DFT results

At the r²SCAN ΔSCF on r²SCAN+rVV10 geometries level, an O atom (in C5CrO5; bonded to C; accepting an H bond from O; one of 4 alike) of the adsorbed product of the step Cr(CO)6 → Cr(CO)5* + CO on α-cristobalite SiO₂(101) slab with single (Q3) silanols at a coverage of 4.9 nm⁻² (0.61 nm⁻² coverage) (remark: its lab check passed, but had no case like this; the product may have lower forms) shows an E_B(O 1s) (adsorbate-free surface E_vac = 0, calibrated to one experimental line) of 538.83 eV, a ΔBE(O 1s) vs. the substrate peak of 0.86 eV, an O 1s XPS shift due to initial-state effects, measured from the substrate's own peak of 1.56 eV and a final-state term of ΔE_B(O 1s) relative to the substrate peak of -0.70 eV.
According to PBEsol ΔSCF on r²SCAN+rVV10 geometries, an O atom (bonded to C, and to Hf of the surface) of intact adsorbed acetic acid on hydroxylated (1̄11) surface of monoclinic HfO₂ (2.3 terminal OH/nm², 2.3 bridging OH/nm², 2.3 H₂O/nm²) (0.76 nm⁻² coverage) (remark: its lab check passed, but had no case like this; at best metastable, as a reacted form is lower) has an E_B(O 1s) (adsorbate-free surface E_vac = 0, calibrated to one experimental line) of 537.45 eV and a ΔBE(O 1s) vs. the substrate peak of 2.56 eV.
At the HSE06 ΔSCF on r²SCAN+rVV10 geometries level, a surface O atom (bonded to H and 2 La; 0.2 Å above the adsorbate-free surface's top heavy atom) beside reacted F2 (split into 2 × F (on La)) on (0001)-oriented hexagonal La₂O₃ with a hydroxylated surface carrying 10.0 OH sites per nm² (0.83 nm⁻² coverage) (remark: its lab check passed, but had no case like this; one of several forms of this termination; the surface is metastable, as it has a lower form; other products may be lower; a little less sure, as it converged slowly) shows an E_B(O 1s) (adsorbate-free surface E_vac = 0, calibrated to one experimental line) of 534.18 eV.
According to HSE06 ΔSCF on r²SCAN+rVV10 geometries, an O atom (in C4H10AlO4; bonded to C and Al; accepting an H bond from O) of the adsorbed product of the step O-AlMe(OiPr)* + O3 → O-Al(OiPr)(OOOMe)* (earlier: AlMe2(OiPr) monomer binds at O-H and loses Me as CH4) on hydroxylated (0001) surface of α-Al₂O₃ with a bridging OH density of 15.3 nm⁻² (0.73 nm⁻² coverage) (remark: its lab check passed, but had no case like this; the product may have lower forms) has an E_B(O 1s) (adsorbate-free surface E_vac = 0, calibrated to one experimental line) of 534.65 eV and a ΔBE(O 1s) vs. the substrate peak of 0.49 eV.